crystal	space group	method	result
monoclinic KSbBr4	C2/m	r2SCAN meta-GGA	calculated lowest direct bandgap 2.055 eV
Cs2MgGeS4	I-42m	DFT (PBEsol)	average volume per atom 27.8 Å3/atom